DFT results

HSE gives a C dangling-bond center (C occupying an outermost-layer Si site, three back bonds to C) near the interface in model 4 of SiO2 on the (0001) and (000-1) faces of 4H-SiC (0.9 Å into the 4H-SiC from interface 1, the Si face, (0001), of 4H-SiC against SiO2, total charge 0, reaction: C• + HCl → C-Cl + H) (remark: one path at one site in one model; not checked against measurements) an energy of the initial state relative to the neutral dangling bond alone and HCl in the gas of 1.05 eV, an energy of the transition state relative to the neutral dangling bond alone and HCl in the gas of 2.47 eV, an energy of the final state relative to the neutral dangling bond alone and HCl in the gas of 2.22 eV and a reaction energy from separated reactants to separated products of 2.15 eV.
HSE predicts that an O₂Si-back-bonded Si dangling bond near the SiO2/Si(110) interface (1.4 Å into the amorphous SiO2 from interface 1, total charge 0, reaction: Si• + HCl → Si-Cl + H) (remark: one path at one site in one model; not checked against measurements) has an energy of the initial state relative to the neutral dangling bond alone and HCl in the gas of 0.64 eV, an energy of the transition state relative to the neutral dangling bond alone and HCl in the gas of 1.32 eV, an energy of the final state relative to the neutral dangling bond alone and HCl in the gas of 0.63 eV and a reaction energy from separated reactants to separated products of 0.50 eV.
RPBE predicts that a Si dangling bond (backed by three O) near the interface of SiO2 on Si0.5Ge0.5(001) strained to Si (3.6 Å into the amorphous SiO2 from interface 2, total charge 0, reaction: Si• + HCl → Si-Cl + H) (remark: one path at one site in one model; an end point may not be fully relaxed; not checked against measurements) has an energy of the initial state relative to the neutral dangling bond alone and HCl in the gas of 0.40 eV, an energy of the transition state relative to the neutral dangling bond alone and HCl in the gas of 0.68 eV, an energy of the final state relative to the neutral dangling bond alone and HCl in the gas of 0.19 eV and a reaction energy from separated reactants to separated products of -0.04 eV.
HISS predicts that a Si dangling bond (backed by two O and one Si) near the interface of SiO2 on Si0.75Ge0.25(110) strained to Si (1.4 Å into the amorphous SiO2 from interface 1, total charge 0, reaction: Si• + HCl → Si-Cl + H) (remark: one path at one site in one model; not checked against measurements) has an energy of the initial state relative to the neutral dangling bond alone and HCl in the gas of 0.59 eV, an energy of the transition state relative to the neutral dangling bond alone and HCl in the gas of 1.36 eV, an energy of the final state relative to the neutral dangling bond alone and HCl in the gas of 0.46 eV and a reaction energy from separated reactants to separated products of 0.36 eV.
r2SCAN+rVV10 predicts that a trivalent silicon defect (neighbors: 2 Ge + 1 Si) near the interface of Si-lattice-matched strained Si0.75Ge0.25(001) with a HfO2-on-SiO2 dielectric (0.6 Å into the Si0.75Ge0.25 from interface 4, the lower (001) face of Si0.75Ge0.25 against SiO2, total charge 0, reaction: Si• + HCl → Si-Cl + H) (remark: one path at one site in one model; the released atom ends up bonded, not free; not checked against measurements) has an energy of the initial state relative to the neutral dangling bond alone and HCl in the gas of 0.81 eV, an energy of the final state relative to the neutral dangling bond alone and HCl in the gas of 0.37 eV and a reaction energy from separated reactants to separated products of 1.11 eV.